Computed values

r2SCAN gives Sr3AlO in Pm-3m a γ (most stable face and termination) of 0.53 J m-2.
r2SCAN+rVV10 predicts that TaTe4 in P4/mcc has a γ (most stable face and termination) of 0.24 J m-2 and a WF of the most easily formed facet in its most stable termination of 4.90 eV.
r2SCAN gives BaMn2P2 in I4/mmm a γ (most stable face and termination) of 0.70 J m-2.
r2SCAN gives AlB2 in P6/mmm a γ (most stable face and termination) of 1.08 J m-2 and a WF of the most easily formed facet in its most stable termination of 4.83 eV.
r2SCAN predicts that rock salt TiC in Fm-3m has a γ (most stable face and termination) of 1.78 J m-2 and a WF of the most easily formed facet in its most stable termination of 4.61 eV.
r2SCAN gives Ta3W in Immm a γ (most stable face and termination) of 2.66 J m-2 and a WF of the most easily formed facet in its most stable termination of 4.93 eV.
r2SCAN+rVV10 gives Eu3Bi2S4F4 in I4/mmm a γ (most stable face and termination) of 0.33 J m-2 and a WF of the most easily formed facet in its most stable termination of 3.15 eV.
r2SCAN gives UPtSi in C2/m a γ (most stable face and termination) of 1.21 J m-2 and a WF of the most easily formed facet in its most stable termination of 3.17 eV.
r2SCAN+rVV10 gives Th5Bi3 in P63/mcm a γ (most stable face and termination) of 1.02 J m-2.
r2SCAN predicts that LiYGa4 in P-6m2 has a γ (most stable face and termination) of 0.69 J m-2 and a WF of the most easily formed facet in its most stable termination of 2.92 eV.
r2SCAN gives Sc3As2S in Immm a γ (most stable face and termination) of 0.69 J m-2 and a WF of the most easily formed facet in its most stable termination of 3.44 eV.
r2SCAN gives PaScTc2 in Fm-3m a γ (most stable face and termination) of 1.43 J m-2 and a WF of the most easily formed facet in its most stable termination of 3.56 eV.
r2SCAN+rVV10 predicts that La2Ir2Sn in P4/mbm has a γ (most stable face and termination) of 0.73 J m-2 and a WF of the most easily formed facet in its most stable termination of 2.47 eV.
r2SCAN gives La10Si8O3 in P6/mmm a γ (most stable face and termination) of 0.76 J m-2.
r2SCAN gives PtPb4 in Ccce a γ (most stable face and termination) of 0.23 J m-2 and a WF of the most easily formed facet in its most stable termination of 3.79 eV.
PBEsol predicts that Ti3Zn2O in P4132 has a γ (most stable face and termination) of 2.01 J m-2.